DFT results

Q: What does PBEsol give for Ca2MgO2I2 [C2/m]?
A: The imaginary part of the refractive index at 193 nm is 1.879.